Crystal, Space group, Case, Method, Remark, Result
CuAl2, "I4/mcm, no. 140", "cadmium incorporated on the copper sublattice (CdCu), rich limits from the elemental reference phases or the onset of spontaneous vacancy formation, neglecting secondary compound phases", r2SCAN meta-GGA, not checked against measurements, "solution energy of Cd under Cu-rich conditions, relative to bulk Cd 1.86 eV; solution energy of Cd under Al-rich conditions, relative to bulk Cd 1.38 eV"
an extra Ge atom in amorphous Zr2Al2O7, -, "charge +2, Fermi level at mid-gap, mean over cells' lowest sites", r2SCAN+rVV10 on r2SCAN geometries, not checked against measurements; a learned potential made the glass, formation energy in the Ge-rich limit (bulk Ge reference) 0.98 eV; solution energy relative to an isolated Ge atom -3.08 eV
Sn atom dissolved interstitially in amorphous Si4O5N2, -, "charge +1, Fermi level at the gap centre, ⟨lowest-energy site⟩ averaged over the simulation cells", r2SCAN meta-GGA, not checked against measurements; a learned potential made the glass; charge or spin leaves the guest in some cells, formation energy in the Sn-rich limit (bulk Sn reference) 1.52 eV; solution energy relative to an isolated Sn atom -1.61 eV
Ni2Al3, "P-3m1, no. 164", beryllium incorporated on the nickel sublattice (BeNi), RPBE on r2SCAN geometries, not checked against measurements, "Be impurity formation energy, referenced to bulk Be and bulk Ni 1.32 eV"
AuAl2, "Fm-3m, no. 225", niobium incorporated on the aluminum sublattice (NbAl), RPBE on r2SCAN geometries, not checked against measurements, "Nb impurity formation energy, referenced to bulk Nb and bulk Al 1.72 eV"
TiSi, "Pnma, no. 62", osmium incorporated on the titanium sublattice (OsTi), RPBE on r2SCAN geometries, not checked against measurements, "Os impurity formation energy, referenced to bulk Os and bulk Ti 2.04 eV"
Rh atom dissolved interstitially in amorphous ZrSiO4, -, "charge +2, Fermi level at the gap centre, ⟨lowest-energy site⟩ averaged over the simulation cells", PBEsol on r2SCAN geometries, not checked against measurements; a learned potential made the glass, formation energy in the Rh-rich limit (bulk Rh reference) 2.87 eV; solution energy relative to an isolated Rh atom -3.80 eV
HfC, "Fm-3m, no. 225", "fluorine trapped by the hafnium vacancy, V_Hf-trapped F, 5 Hf/1 C coordination, host C relaxed away from lattice sites, V_Hf formation counted, F delivered by HF with H2 evolved, pure Hf reference", PBEsol on rescaled r2SCAN geometries, not checked against measurements, solution energy E_sol excluding zero-point energy 6.87 eV; solution energy with zero-point vibrational energy (ZPVE) evaluated at the r2SCAN level 6.80 eV
In atom dissolved interstitially in amorphous W50Si20N30, -, "geometry-optimized from the largest cavities, site average", RPBE on r2SCAN geometries, "not checked against measurements; a learned potential made the glass; an estimate, as the glass settled further at some sites; the glass settled further at some sites", formation energy in the In-rich limit (bulk In reference) 1.40 eV
amorphous CaMgSi2O6, -, "one Ar atom, at one cell's lowest site, centred 2.84 Å from the nearest atom of the undisturbed glass, closest contact Ar to O 2.93 Å", rev-vdW-DF2 on r2SCAN+rVV10 geometries, not checked against measurements; a learned potential made the glass, "solution energy E_sol (gas-phase reference, negative = bound) -0.08 eV"
WC, "P-6m2, no. 187", germanium incorporated on the tungsten sublattice (GeW), optB86b-vdW on r2SCAN geometries, not checked against measurements, "Ge impurity formation energy, referenced to bulk Ge and bulk W 5.47 eV"
isolated La atom dissolved in compacted a-SiO2, -, "charge +3, Fermi level at the gap centre, ⟨lowest-energy site⟩ averaged over the simulation cells", r2SCAN meta-GGA, not checked against measurements; the glass is a bond-switching model, formation energy in the La-rich limit (bulk La reference) -0.73 eV; solution energy relative to an isolated La atom -4.66 eV
Nb2N, "P-31m, no. 162", interstitial magnesium atom (Mg_i), RPBE on r2SCAN geometries, not checked against measurements, Mg defect formation energy (reference: elemental bulk Mg) 6.57 eV
Co atom dissolved interstitially in amorphous Na2Si2O5, -, "charge +1, Fermi level at the gap centre, ⟨lowest-energy site⟩ averaged over the simulation cells", PBEsol on r2SCAN geometries, not checked against measurements; a learned potential made the glass, formation energy in the Co-rich limit (bulk Co reference) 2.24 eV; solution energy relative to an isolated Co atom -3.58 eV
TiAlN2, "I41/amd, no. 141", "interstitial helium atom (He_i), most stable site, He next to 2 Ti and 4 N and 2 Al, He taken from He gas", r2SCAN meta-GGA, not checked against measurements, solution energy E_sol excluding zero-point energy 5.19 eV; solution energy E_sol including zero-point energy 5.36 eV
PtAl2, "Fm-3m, no. 225", copper incorporated on the aluminum sublattice (CuAl), optB86b-vdW on r2SCAN geometries, not checked against measurements, "Cu impurity formation energy, referenced to bulk Cu and bulk Al 1.36 eV"
RhSi, Pnma, "Ru on Rh's site, rich limits set by the pure elements or spontaneous vacancies, ignoring other compounds", RPBE on r2SCAN geometries, not checked against measurements, "solution energy of Ru under Rh-rich conditions, relative to bulk Ru 0.49 eV; solution energy of Ru under Si-rich conditions, relative to bulk Ru -1.09 eV"
ZrC, Fm-3m, Sc on Zr's site, optB86b-vdW on r2SCAN geometries, not checked against measurements, "Sc impurity formation energy, referenced to bulk Sc and bulk Zr 0.93 eV"
WN, "Pm-3m, no. 221", "platinum incorporated on the tungsten sublattice (PtW), rich limits from the elemental reference phases or the onset of spontaneous vacancy formation, neglecting secondary compound phases", PBEsol on r2SCAN geometries, not checked against measurements, "solution energy of Pt under W-rich conditions, relative to bulk Pt 3.16 eV; solution energy of Pt under N-rich conditions, relative to bulk Pt 2.07 eV"
CoSi2, Fm-3m, interstitial Zn, PBEsol on r2SCAN geometries, not checked against measurements; it pushes an atom of Co off its site, Zn defect formation energy (reference: elemental bulk Zn) 1.43 eV
NiSi2, "Fm-3m, no. 225", rhenium incorporated on the nickel sublattice (ReNi), PBEsol on r2SCAN geometries, not checked against measurements, "Re impurity formation energy, referenced to bulk Re and bulk Ni 0.77 eV"
Ag, "Fm-3m, no. 225", substitutional silicon atom (SiAg), PBEsol on r2SCAN geometries, not checked against measurements, Si defect formation energy (reference: elemental bulk Si) 0.11 eV
Ta4N5, I4/m, "Mo on Ta's site, rich limits set by the pure elements or spontaneous vacancies, ignoring other compounds", RPBE on r2SCAN geometries, not checked against measurements, "solution energy of Mo under Ta-rich conditions, relative to bulk Mo 1.67 eV; solution energy of Mo under N-rich conditions, relative to bulk Mo -0.10 eV"
amorphous GeSe2, -, "one Xe atom, at one cell's lowest site, centred 3.24 Å from the nearest atom of the undisturbed glass, closest contact Xe to Se 3.78 Å", r2SCAN on r2SCAN+rVV10 geometries, not checked against measurements; a learned potential made the glass, "solution energy E_sol (gas-phase reference, negative = bound) 0.18 eV"
NbAl3, I4/mmm, Na on Nb's site, r2SCAN meta-GGA, not checked against measurements, "Na impurity formation energy, referenced to bulk Na and bulk Nb 3.38 eV"
Co atom dissolved interstitially in amorphous Y2O3, -, "charge +3, Fermi level at the gap centre, ⟨lowest-energy site⟩ averaged over the simulation cells", r2SCAN+rVV10 on r2SCAN geometries, not checked against measurements; a learned potential made the glass; the glass settled further in some cells, formation energy in the Co-rich limit (bulk Co reference) 1.87 eV; solution energy relative to an isolated Co atom -3.02 eV
Ni2Si, "Pnma, no. 62", interstitial sodium atom (Na_i), r2SCAN meta-GGA, "not checked against measurements; the whole cell distorts, so it may depend on the cell's size; it pushes an atom of Ni off its site", Na defect formation energy (reference: elemental bulk Na) 5.33 eV
Ni3Si, Pm-3m, "interstitial Br, most stable site, Br takes a site of Si and pushes that atom out, Br next to 10 Ni, one Si atom moved from its own site to a site of Ni, host Ni displaced off the lattice sites, Br taken from Br2 gas", PBEsol on rescaled r2SCAN geometries, "not checked against measurements; the small cell strains the interstitial, raising its energy", solution energy E_sol excluding zero-point energy 7.36 eV; solution energy with zero-point vibrational energy (ZPVE) evaluated at the r2SCAN level 7.39 eV
Nb4N3, "I4/mmm, no. 139", interstitial manganese atom (Mn_i), RPBE on r2SCAN geometries, not checked against measurements, Mn defect formation energy (reference: elemental bulk Mn) 3.94 eV
Au dissolved interstitially in a-SiCN:H with 39% H, -, "charge state 0, ground-state site in each structural model, averaged over models", r2SCAN+rVV10 on r2SCAN geometries, not checked against measurements; the glass is a bond-switching model; charge or spin leaves the guest in some cells, formation energy in the Au-rich limit (bulk Au reference) 1.80 eV; solution energy relative to an isolated Au atom -2.02 eV
MoC, "P-6m2, no. 187", rhodium incorporated on the molybdenum sublattice (RhMo), r2SCAN meta-GGA, not checked against measurements, "Rh impurity formation energy, referenced to bulk Rh and bulk Mo 1.81 eV"
MoP, "P-6m2, no. 187", tin incorporated on the phosphorus sublattice (SnP), optB86b-vdW on r2SCAN geometries, not checked against measurements, "Sn impurity formation energy, referenced to bulk Sn and bulk P 3.08 eV"